DFT results

Within HSE06+D3, ordered Mo0.75W0.25S3 in P4, No. 75 is found to have a V/N of 23.9 Å³ per atom.
Li2In in Cmcm, No. 63 was studied in HSE12, where its V/N equals 18.5 Å³ per atom.
Within PET-OMAD-S (machine-learned potential), Li2GaO2F in P-3m1 is found to have a V/N of 8.7 Å³ per atom.
ordered Cs0.5Na0.5AgSe in P-3m1, No. 164 was studied in DFT-PBEsol, where its V/N equals 25.9 Å³ per atom.